Simulation summary

- clean ruthenium (0001) surface, reaction [C6H6N]* + HfCp2Me2 → Me* + [C6H6N]Hf(C5H5)2Me* (HfCp2Me2 = bis(cyclopentadienyl)dimethylhafnium) at a full inhibitor layer of aniline (bound by aniline → C6H6N* + ½ H2; 1.9 per nm²), less one molecule per cell,, 1.57 nm² supercell: rev-vdW-DF2//r2SCAN+rVV10 (remark: not checked against measurements; from a constrained structure, not a true saddle) transition-state energy (relative to the separated reactants) -0.59 eV, activation barrier (from the adsorbed state) 0.72 eV
- clean (100) surface of TiN, reaction MoO2Cl2 → MoO2Cl2* (between the inhibitors) at a full inhibitor layer of butanoic acid (bound by nPrCOOH → C4H7O2* + ½ H2; 5.6 per nm²), less one molecule per cell,, 1.78 nm² supercell: rev-vdW-DF2//r2SCAN+rVV10 (remark: not checked against measurements; the top may be a constrained point on the way into the layer) transition-state energy (relative to the separated reactants) -0.37 eV
- a-HfO2 with an OH site density of 6.7 sites/nm², reaction O-H* + Hf(NMe2)4 → O-Hf(NMe2)3* + HNMe2 (Hf(NMe2)4 = tetrakis(dimethylamido)hafnium) at a full inhibitor layer of phenylphosphonic acid (bound by PhPO3H2 + OH* → PC6H5O3* + H* + H2O; 3.3 per nm²), less one molecule per cell,, 1.19 nm² supercell: optB88-vdW//r2SCAN+rVV10 (remark: not checked against measurements; one patch of a glass that a learned potential made) transition-state energy (relative to the separated reactants) -0.69 eV, activation barrier (from the adsorbed state) 0.62 eV, shift of the transition-state energy by the inhibitor (inhibited less uninhibited surface, each at its best site) 1.32 eV, reaction energy (from the separated reactants to the adsorbed products) -1.58 eV, reaction energy (from the separated reactants to the separated products) -2.54 eV
- clean copper (111) surface, reaction Ru(EtCp)2 → Ru(EtCp)* + EtCp* (Ru(EtCp)2 = bis(ethylcyclopentadienyl)ruthenium) at a full inhibitor layer of butanoic acid (bound by nPrCOOH → C4H7O2* + ½ H2; 6.1 per nm²), less one molecule per cell,, 1.48 nm² supercell: rev-vdW-DF2//r2SCAN+rVV10 (remark: not checked against measurements; a surface atom is drawn up, over an unknown barrier; from a constrained structure, not a true saddle; the inhibitors move aside, over an unknown barrier) transition-state energy (relative to the separated reactants) 4.22 eV, activation barrier (from the adsorbed state) 4.69 eV
- methyl-functionalized amorphous SiO2 (model of SiOCH) with 2.8 Si-CH3/nm² and 1.4 OH/nm², reaction CoCp(CO)2 → Co(C5H5)(CO)* + CO (CoCp(CO)2 = dicarbonyl(cyclopentadienyl)cobalt) at a full inhibitor layer of acetic acid (bound by AcOH + OH* → C2H3O2* + H2O; 0.7 per nm²), 1.45 nm² supercell: HSE06-D3(BJ)//r2SCAN+rVV10 (remark: not checked against measurements; its electronic state is in doubt; one patch of a glass that a learned potential made; the slab may have a lower form) transition-state energy (relative to the separated reactants) 1.09 eV, activation barrier (from the adsorbed state) 1.86 eV, shift of the transition-state energy by the inhibitor (inhibited less uninhibited surface, each at its best site) 0.02 eV
- bare W(110), reaction WF6 → WF5* + F* at a full inhibitor layer of aniline (bound by aniline → C6H6N* + ½ H2; 2.7 per nm²), 1.48 nm² cell: r2SCAN+rVV10 (remark: not checked against measurements; the inhibitors move aside, over an unknown barrier; the top may be a constrained point on the way into the layer) transition-state energy (relative to the separated reactants) -0.92 eV, shift of the transition-state energy by the inhibitor (inhibited less uninhibited surface, each at its best site) 1.18 eV
- amorphous Al2O3 with 7.2 OH per nm², reaction O-[C5H10F3Si]* + MoO2Cl2 → O-MoO2Cl* + [C5H10F3Si]Cl at a full inhibitor layer of (dimethylamino)dimethyl(3,3,3-trifluoropropyl)silane (bound by SiMe2(C2H4CF3)(NMe2) + H* → SiC5H10F3* + C2H7N; 1.8 per nm²), less one molecule per cell,, 1.11 nm² cell: rev-vdW-DF2//r2SCAN+rVV10 (remark: not checked against measurements; one patch of a glass that a learned potential made; the slab has a lower form) transition-state energy (relative to the separated reactants) 0.26 eV, activation barrier (from the adsorbed state) 1.58 eV, reaction energy (from the separated reactants to the adsorbed products) -0.87 eV, reaction energy (from the separated reactants to the separated products) -0.33 eV